Ba3AsBr3 (space group Pm-3m)
functional: PET-OMat-S (machine-learned potential)
longitudinal acoustic velocity (polycrystalline average): 3.308 km/s
polycrystalline shear wave velocity: 1.932 km/s
Debye temperature derived from elastic moduli: 183.1 K